DFT results

the gas-phase dissociation TeF3 → TeF2 + F by ωB97M-V//ωB97X-D3(BJ) (remark: not checked against measurements) → bond dissociation energy at 0 K 3.22 eV